First-principles data

At the r2SCAN+rVV10 level, a (001)-oriented surface of orthorhombic Ti₅C₄O [Immm, #71] (film thickness 15.2 Å) shows a surface energy of 3.88 J/m².

At the PET-OMAD-S (machine-learned potential) level, a (001)-oriented surface of tetragonal CaIn₂Ir₄Ge₄ [I4̄2m, #121] (film thickness 13.1 Å) shows a surface energy of 1.63 J/m².

At the DFT (r2SCAN) level, a (110)-oriented surface of cubic HfZrMoIr [F4̄3m, #216] (film thickness 11.5 Å) shows a surface energy of 2.41 J/m².

At the EAM (force field) level, a (010)-oriented surface of triclinic Pd₅Au₄Ag₂ [P1̄, #2] (film thickness 14.5 Å) shows a surface energy of 1.41 J/m².

At the DFT (r2SCAN) level, a (010)-oriented surface of monoclinic Ba₂AgIn₂ [C2/m, #12] (film thickness 10.4 Å) (remark: doubtful: it includes the strain energy of another functional's geometry) shows a surface energy of 0.61 J/m².

According to r2SCAN+SOC, a (0001)-oriented surface of rhombohedral Sc₄Ir₃ [R3̄m, #166] (film thickness 7.3 Å) has a surface energy of 1.18 J/m².

At the DFT (PBEsol) level, a (112̄0)-oriented surface of rhombohedral K₄NaAt₅ [R3̄m, #166] (film thickness 10.0 Å) shows a surface energy of 0.17 J/m².

At the PET-OMAD-S (machine-learned potential) level, a (100)-oriented surface of tetragonal Rh₃BSn [I4/mcm, #140] (film thickness 11.4 Å) shows a surface energy of 1.85 J/m².

At the DFT (PBEsol) level, a (010)-oriented surface of orthorhombic TiNbMoCo [Imm2, #44] (film thickness 8.5 Å) shows a surface energy of 2.42 J/m².

According to hybrid DFT (HSE06), a (112̄0)-oriented surface of trigonal Hf₁₀Ga₆N [P3̄1m, #162] (film thickness 7.9 Å) (remark: doubtful: it includes the strain energy of another functional's geometry) has a surface energy of 2.16 J/m².

According to DFT (PBEsol), a (110)-oriented surface of orthorhombic Co₄PtNi [Pmm2, #25] (film thickness 4.1 Å) has a surface energy of 2.20 J/m².

At the MS0 level, a (100)-oriented surface of orthorhombic AlSiP₃ [Pnma, #62] (film thickness 11.7 Å) (remark: doubtful: it includes the strain energy of another functional's geometry) shows a surface energy of 0.93 J/m².